Compound; Symmetry; System; Method; Lattice constant a [Å]; c [Å]; avg. dopant–NN distance (4 neighbors) [Å]; Change in average atomic volume [%]
Al6C3N2; R-3m; Cl(N) center, substituted fraction x = 1/6; PBE; 3.312; 41.22; 2.486; 4.050